Task: estimate the r2SCAN result for Ga3 La2 Si2 in C2/m.
Answer: Vzz at the La nucleus 3.67 ×10²¹ V/m², EFG asymmetry parameter η at the La site 0.09, size of the La NMR quadrupolar coupling CQ 18.3 MHz, highest pure quadrupole resonance frequency of lanthanum 3.91 MHz, Vzz at the Si nucleus 2.00 ×10²¹ V/m² and EFG asymmetry parameter η at the Si site 0.95

Task: estimate the r2SCAN+rVV10 result for PaSeBr2 in P21/m.
Answer: Vzz at the Se nucleus 1.31 ×10²¹ V/m² and EFG asymmetry parameter η at the Se site 0.46

Task: estimate the r2SCAN result for As3 Au1 Ni4 Y2 in P4̄m2.
Answer: Vzz at the Y nucleus -2.13 ×10²¹ V/m² and EFG asymmetry parameter η at the Y site 0.16

Q: What does r2SCAN+rVV10 give for demicheleite-(Cl) (bismuth sulfochloride)?
A: The Vzz at the Bi nucleus is -36.1 ×10²¹ V/m², the EFG asymmetry parameter η at the Bi site is 0.35, the size of the Bi NMR quadrupolar coupling CQ is 369 MHz, the highest pure quadrupole resonance frequency of bismuth is 60.8 MHz, the Vzz at the S nucleus is -4.25 ×10²¹ V/m² and the EFG asymmetry parameter η at the S site is 0.73.